At the LAK level, NiPtCuAl3 (space group Pmm2) (at 7.5 GPa) shows a calculated band gap of 0.00 eV.